{"formula": "4H-SiC", "sg": "No. 186", "case": "C–Si complex (C_{Si}–Si_{C}), 4H polytype, charge +1, spin 1/2, on the hexagonal site of C and the quasi-cubic site of Si, about Cs symmetry, nucleus: C with 4 Si at 1.87 to 1.91 Å, 3.11 Å from the atom with the most spin, mean of 2 alike", "xc": "DD-PBE0 on HSE06 geometries", "isotropic ¹³C hyperfine coupling constant [MHz]": 16.1, "dipolar part of the ¹³C hyperfine interaction, (A∥ − A_iso)/2 [MHz]": 12.2, "spin density integrated over the atom's Voronoi cell [electrons]": 0.111}
{"formula": "HfN", "sg": "No. 225", "case": "pure shear stress on the (111) plane in the [11-2] direction", "xc": "r2SCAN", "remark": "past the first instability in r2SCAN", "strain normal to the shear plane at 28% shear strain [%]": 6.8, "strain normal to the shear plane at 31.5% shear strain [%]": 8.4, "strain normal to the shear plane at 35% shear strain [%]": 10.3, "strain normal to the shear plane at 38.5% shear strain [%]": 12.4, "strain normal to the shear plane at 42% shear strain [%]": 14.6, "strain normal to the shear plane at 45.5% shear strain [%]": 17.0}
{"formula": "amorphous In-Ga-Zn oxide (In:Ga:Zn = 2:1:2)", "case": "O atom (of a hydroxyl; neighbours Ga at 2.10 Å (which has 5 O), Zn at 2.14 Å (5 O), In at 2.19 Å (6 O); H at 0.971 Å; 0.97 Å from the defect) at interstitial H (charge -1; as a hydroxyl; nearest metals Ga at 2.3 Å, Ga at 2.5 Å, Ga at 2.6 Å, Zn at 2.6 Å and In at 2.6 Å)", "xc": "HSE06 on r2SCAN geometries", "remark": "such values missed their lab check; a learned potential made the glass; metals trap two of the electrons, and in HSE06 such forms are almost never as stable as charge +1; includes a lasting rearrangement of the glass", "C_Q(¹⁷O) [MHz]": -5.94, "asymmetry ηQ of the quadrupole coupling tensor": 0.53}
{"formula": "amorphous indium gallium zinc oxide with an atomic ratio of In:Ga:Zn = 3:2:1", "case": "O atom (bonded to 4 In; 3.61 Å from the defect) at interstitial H (charge -1; as H on metal; nearest metals In at 1.9 Å, In at 1.9 Å, Zn at 2.3 Å, In at 2.7 Å and Ga at 3.3 Å)", "xc": "LAK on r2SCAN geometries", "remark": "such values missed their lab check; a learned potential made the glass; usually not the lowest form at this charge", "C_Q(¹⁷O) [MHz]": 0.81}
{"formula": "reaction RuCp2(g) + 6 AlH3(N(CH3)3)(g) → RuAl6(s) + 6 N(CH3)3(g) + 5 C2H4(g) + 4 H2(g)", "xc": "ωB97M(2) with measured sublimation enthalpies and rev-vdW-DF2's formation energy of the solid", "remark": "the same calculation in ωB97M-V missed its lab check", "ΔH_rxn(298 K) [eV]": -0.37}
{"formula": "CuBe", "sg": "Pm-3m", "case": "in shear on (112) along [-1-11], other stresses relaxed", "xc": "r2SCAN", "deformation energy (17.5% strain in shear) [meV/atom]": 25.9, "deformation energy (21% strain in shear) [meV/atom]": 34.1}
{"formula": "CH3CH2CH2CH2(ads) → CH3CH2CH2CH(ads) + H(ads) on Al/Cu-terminated θ-CuAl2(101)", "xc": "rev-vdW-DF2", "breaking C-H bond distance at the TS [Å]": 1.92, "rigid-slab imaginary frequency at the first-order saddle point, given as a positive number [cm⁻¹]": 863, "transition-state net Bader charge of the adsorbate [e]": -1.01, "zero-point energy correction to the forward activation energy [eV]": -0.16}
{"formula": "Co(CH3C(O)CC(CH3)O)(acac) adsorbed on Co/Si-terminated CoSi2(110)", "case": "acac: acetylacetonate", "xc": "rev-vdW-DF2", "remark": "this method missed its lab check", "formation energy w.r.t. Co(s) + CH4(g) + H2O(g) + H2(g) [eV]": 9.12}
{"formula": "pristine cobalt (0001) substrate", "case": "C atom (bonded to 4 C) of intact adsorbed tBuCOOH, coverage 1.19 × 10¹⁴ cm⁻²", "xc": "RPBE ΔSCF on r2SCAN+rVV10 geometries", "remark": "not checked against measurements; the hole is probably overscreened in this small cell; a charge-transfer final state, so the main line may lie higher", "core-level C 1s binding-energy shift (relative to C bonded to 4 C in gaseous tBuCOOH, after adding the adsorbate-free surface's work function) [eV]": -0.31}
{"formula": "paired Sc_Al and V_N at the 180° DW on (21-30) in wz-AlN", "case": "an IDB* broken by a kink at every 2.5 cells, which steps forward by shifting these kinks along, carrying one defect of charge +1 on every 123 Å² of wall, placed at (0.333, 0.667, 0) and (-0.333, 0.333, 0) in the cell of the non-polar parent", "xc": "r2SCAN+rVV10", "remark": "not checked against measurements; uncorrected for its images' field, which can attract the wall", "defect binding energy at the domain wall, where positive values favor binding [eV]": 0.360, "absolute energy difference between the two domains [eV]": 0.000}
{"formula": "cubic diamond (C)", "case": "substitutional Co (Co_{C}), total magnetic moment 1 μB for q = 0 and 2 μB for q = -1", "xc": "DD-r2SCAN", "remark": "such values missed their lab check", "vertical transition energy for radiative electron capture, initial charge state 0 [eV]": 1.97, "vertical photoionization energy for electron emission from charge state -1 [eV]": 2.44, "vertical PL energy, valence band hole captured by the defect at q = -1 [eV]": 3.15, "vertical absorption energy for exciting a valence band electron to the defect at charge 0 [eV]": 3.62}
{"formula": "Ag(111) slab, initially bare, with S surface coverage of 10.4 atoms per square nanometre", "case": "reaction 1/2 S2(g) → S(surface), lateral cell area of 0.86 nm²", "xc": "rev-vdW-DF2//r2SCAN+rVV10", "remark": "r2SCAN+rVV10 missed its lab check; a rebuilt layer, which a real surface needn't reach", "mean reaction energy between zero coverage and this coverage [eV]": -1.07, "incremental reaction energy, averaged from 7.0 per nm² up to this coverage [eV]": -0.88}
{"formula": "pristine (111) facet of Al", "case": "ordered monolayer of the carboxylic acid C7H6O2 (R-COOH → RCOO* + ½ H2, R = phenyl), grafting density 3.63 molecules/nm², 1 per simulation cell", "xc": "BEEF-vdW on rev-vdW-DF2 geometries", "remark": "not checked against measurements", "work function Φ of the uncoated substrate [eV]": 4.29}
{"formula": "baddeleyite-type HfO2", "case": "Ca–Si complex (Ca_{Hf}–Si_{Hf}), charge -1, spin 1/2, about C1 symmetry, nucleus: Hf with 7 O at 2.05 to 2.23 Å, 3.1 Å from the atom with the most spin", "xc": "PBEsol on HSE06 geometries", "remark": "this charge is never the stable one; the isotropic part lacks core polarization", "¹⁷⁷Hf isotropic hyperfine parameter a_iso [MHz]": -8.37, "axial part (A∥ − A_iso)/2 of the ¹⁷⁷Hf hyperfine tensor [MHz]": -0.38}
{"formula": "gas-phase protolysis Ti(N(CH3)2)3Cp + HCOOH → Ti(N(CH3)2)2(HCOO)Cp + HN(CH3)2", "xc": "transition-state theory with Eckart tunneling on ωB97M-V//ωB97X-D3(BJ)", "remark": "this method missed its lab check on rates; a lower saddle may exist; overstated, as the saddle lies below the reactants", "log₁₀ reaction probability per collision (100 °C, high-pressure limit)": -0.3, "log₁₀ reaction probability per collision (200 °C, high-pressure limit)": -1.5, "log₁₀ reaction probability per collision (300 °C, high-pressure limit)": -2.5, "log₁₀ reaction probability per collision (400 °C, high-pressure limit)": -3.1}
{"formula": "the reaction WF6(g) + 3 CH3CH2OH(g) → W(s) + 3 CH3CHO(g) + 6 HF(g)", "xc": "ωB97M-V with measured sublimation enthalpies", "remark": "this method missed its lab check", "ΔH_rxn(298 K) [eV]": 4.05}